Simulation summary

According to DFT-r2SCAN, Co3In2O8 (C2/m) has a bulk modulus B_0 of 203 GPa.
According to DFT-PBEsol, orthorhombic RbNa2P (Pmmn) has a bulk modulus B_0 of 17 GPa.